compound  system  functional  remark  result
bare W(110) surface  MoCl5 adsorbed on a full inhibitor layer of aniline (bound by aniline → C6H6N* + ½ H2; 2.0 per nm²), less one molecule per cell,, 1.48 nm² cell  transition-state theory on optB88-vdW//r2SCAN+rVV10  not checked against measurements; with estimated vibrations  Arrhenius activation energy of molecular desorption (400 °C) 6.46 eV; log10 of the rate constant of molecular desorption in s⁻¹ (250 °C) -43.6; log10 of the rate constant of molecular desorption in s⁻¹ (400 °C) -29.7; log10 of the rate constant of molecular desorption in s⁻¹ (550 °C) -20.9
O-precovered Ru(0001) (θ = 0.25 ML, hcp hollows, 2×2 structure)  tricarbonyl(trimethylenemethane)ruthenium adsorbed, 1.01 nm² cell  transition-state theory on optB88-vdW//r2SCAN+rVV10  not checked against measurements  Arrhenius activation energy of molecular desorption (250 °C) 2.46 eV; log10 of the rate constant of molecular desorption in s⁻¹ (150 °C) -8.6; log10 of the rate constant of molecular desorption in s⁻¹ (250 °C) -3.0; log10 of the rate constant of molecular desorption in s⁻¹ (350 °C) 0.8; log10 of the rate constant of molecular desorption in s⁻¹ (450 °C) 3.5
a-Al2O3 (7.2 OH/nm²)  SnCl4 adsorbed, 1.11 nm² cell  transition-state theory on rev-vdW-DF2//r2SCAN+rVV10  not checked against measurements; one patch of a glass that a learned potential made; the slab has a lower form  Arrhenius activation energy of molecular desorption (250 °C) 1.13 eV; log10 of the rate constant of molecular desorption in s⁻¹ (150 °C) 4.3; log10 of the rate constant of molecular desorption in s⁻¹ (250 °C) 6.9; log10 of the rate constant of molecular desorption in s⁻¹ (350 °C) 8.6; log10 of the rate constant of molecular desorption in s⁻¹ (450 °C) 9.8
clean TiN(100)  (1-ethyl-1,4-cyclohexadiene)(ethylbenzene)ruthenium adsorbed on a full inhibitor layer of bis(dimethylamino)dimethylsilane (bound by SiMe2(NMe2)2 → SiC4H12N* + C2H6N*; 1.1 per nm²), 1.78 nm² cell  transition-state theory on r2SCAN+rVV10  not checked against measurements; its electronic state is in doubt; with estimated vibrations  Arrhenius activation energy of molecular desorption (250 °C) 0.70 eV; log10 of the prefactor of molecular desorption in s⁻¹ (250 °C) 19.1; log10 of the rate constant of molecular desorption in s⁻¹ (150 °C) 10.7; log10 of the rate constant of molecular desorption in s⁻¹ (250 °C) 12.3
amorphous SiO2 with 4.1 OH per nm²  Mo(CO)6 adsorbed on a full inhibitor layer of trimethoxy(phenyl)silane (bound by SiPh(OMe)3 + H* → SiC8H11O2* + CH4O; 2.1 per nm²), 1.45 nm² cell  transition-state theory on r2SCAN+rVV10  not checked against measurements; one patch of a glass that a learned potential made; the slab has a lower form; with estimated vibrations  Arrhenius activation energy of molecular desorption (250 °C) 0.52 eV; log10 of the prefactor of molecular desorption in s⁻¹ (250 °C) 16.4; log10 of the rate constant of molecular desorption in s⁻¹ (150 °C) 10.2; log10 of the rate constant of molecular desorption in s⁻¹ (250 °C) 11.4; log10 of the rate constant of molecular desorption in s⁻¹ (350 °C) 12.2
amorphous Si3N4 with 4.3 NH2 and 4.3 NH per nm², carrying the product of N-H* + MoF6 → N-MoF5* + HF  H2 adsorbed, 1.16 nm² cell  transition-state theory on HSE06-D3(BJ)//r2SCAN+rVV10  not checked against measurements; one patch of a glass that a learned potential made; the precursor's own reaction is doubtful; the slab has a lower form  Arrhenius activation energy of molecular desorption (250 °C) 0.01 eV; log10 of the rate constant of molecular desorption in s⁻¹ (150 °C) 12.4; log10 of the rate constant of molecular desorption in s⁻¹ (250 °C) 12.5; log10 of the rate constant of molecular desorption in s⁻¹ (350 °C) 12.5; log10 of the rate constant of molecular desorption in s⁻¹ (450 °C) 12.5
bare Cu(111) surface  octylphosphonic acid adsorbed, 1.48 nm² cell  transition-state theory on r2SCAN+rVV10  crowded by its periodic images  Arrhenius activation energy of molecular desorption (250 °C) 1.84 eV; log10 of the prefactor of molecular desorption in s⁻¹ (250 °C) 20.1; log10 of the rate constant of molecular desorption in s⁻¹ (150 °C) -1.8; log10 of the rate constant of molecular desorption in s⁻¹ (250 °C) 2.4; log10 of the rate constant of molecular desorption in s⁻¹ (350 °C) 5.3; log10 of the rate constant of molecular desorption in s⁻¹ (450 °C) 7.3
a-Ta2O5 (4.7 OH/nm²)  HfCl4 adsorbed on a full inhibitor layer of butanethiol (bound by BuSH + OH* → C4H9S* + H2O; 3.1 per nm²), less one molecule per cell,, 1.27 nm² cell  transition-state theory on rev-vdW-DF2//r2SCAN+rVV10  not checked against measurements; one patch of a glass that a learned potential made; the slab has a lower form; with estimated vibrations  Arrhenius activation energy of molecular desorption (250 °C) 1.56 eV; log10 of the rate constant of molecular desorption in s⁻¹ (150 °C) -1.3; log10 of the rate constant of molecular desorption in s⁻¹ (250 °C) 2.3; log10 of the rate constant of molecular desorption in s⁻¹ (350 °C) 4.7
bare Co(0001) surface  HfCl4 adsorbed on a full inhibitor layer of acetic acid (bound by AcOH → C2H3O2* + ½ H2; 6.8 per nm²), less one molecule per cell,, 1.47 nm² cell  transition-state theory on r2SCAN+rVV10  not checked against measurements; the inhibitors move aside, over an unknown barrier; with estimated vibrations  Arrhenius activation energy of molecular desorption (250 °C) 2.22 eV; log10 of the prefactor of molecular desorption in s⁻¹ (250 °C) 17.5; log10 of the rate constant of molecular desorption in s⁻¹ (150 °C) -9.0; log10 of the rate constant of molecular desorption in s⁻¹ (250 °C) -3.9; log10 of the rate constant of molecular desorption in s⁻¹ (350 °C) -0.5
a-HfO2 (6.7 OH/nm²)  HfCl4 adsorbed on a full inhibitor layer of trimethoxy(propyl)silane (bound by Si(nPr)(OMe)3 + H* → SiC5H13O2* + CH4O; 2.5 per nm²), 1.19 nm² cell  transition-state theory on ωB97M-V//r2SCAN+rVV10  not checked against measurements; it binds more strongly between the inhibitors; one patch of a glass that a learned potential made; rates may be too high at low temperature; with estimated vibrations  Arrhenius activation energy of molecular desorption (250 °C) 1.29 eV; log10 of the rate constant of molecular desorption in s⁻¹ (150 °C) 2.9; log10 of the rate constant of molecular desorption in s⁻¹ (250 °C) 5.8; log10 of the rate constant of molecular desorption in s⁻¹ (350 °C) 7.8
amorphous TiO2 with 4.1 OH per nm²  butylphosphonic acid adsorbed, 1.46 nm² cell  transition-state theory on optB88-vdW//r2SCAN+rVV10  not checked against measurements; one patch of a glass that a learned potential made  Arrhenius activation energy of molecular desorption (250 °C) 2.15 eV; log10 of the rate constant of molecular desorption in s⁻¹ (150 °C) -4.6; log10 of the rate constant of molecular desorption in s⁻¹ (250 °C) 0.4; log10 of the rate constant of molecular desorption in s⁻¹ (350 °C) 3.7; log10 of the rate constant of molecular desorption in s⁻¹ (450 °C) 6.1
Cu2O(100) with 5.6 bridging OH per nm² (a model of copper's native oxide)  HfCl4 adsorbed on a full inhibitor layer of bis(dimethylamino)dimethylsilane (bound by SiMe2(NMe2)2 + H* → SiC4H12N* + C2H7N; 1.4 per nm²), 1.43 nm² cell  transition-state theory on r2SCAN+rVV10  not checked against measurements; with estimated vibrations  Arrhenius activation energy of molecular desorption (250 °C) 1.79 eV; log10 of the prefactor of molecular desorption in s⁻¹ (250 °C) 17.5; log10 of the rate constant of molecular desorption in s⁻¹ (150 °C) -3.7; log10 of the rate constant of molecular desorption in s⁻¹ (250 °C) 0.3; log10 of the rate constant of molecular desorption in s⁻¹ (350 °C) 3.1
a-WO3 with 4.1 OH/nm² (W native oxide model)  tricarbonyl(trimethylenemethane)ruthenium adsorbed on a full inhibitor layer of trimethoxy(propyl)silane (bound by Si(nPr)(OMe)3 + H* → SiC5H13O2* + CH4O; 2.0 per nm²), less one molecule per cell,, 1.46 nm² cell  transition-state theory on r2SCAN+rVV10  not checked against measurements; one patch of a glass that a learned potential made; with estimated vibrations  Arrhenius activation energy of molecular desorption (250 °C) 0.71 eV; log10 of the prefactor of molecular desorption in s⁻¹ (250 °C) 17.6; log10 of the rate constant of molecular desorption in s⁻¹ (150 °C) 9.1; log10 of the rate constant of molecular desorption in s⁻¹ (250 °C) 10.7; log10 of the rate constant of molecular desorption in s⁻¹ (350 °C) 11.8
bare Mo(110) surface  bis(ethylbenzene)molybdenum adsorbed on a full inhibitor layer of 3-hexyne (bound by hexyne → C6H9* + ½ H2; 3.3 per nm²), 1.54 nm² cell  transition-state theory on optB88-vdW//r2SCAN+rVV10  not checked against measurements; a structure isn't fully relaxed; with estimated vibrations  Arrhenius activation energy of molecular desorption (250 °C) 0.91 eV; log10 of the rate constant of molecular desorption in s⁻¹ (150 °C) 7.6; log10 of the rate constant of molecular desorption in s⁻¹ (250 °C) 9.7; log10 of the rate constant of molecular desorption in s⁻¹ (350 °C) 11.1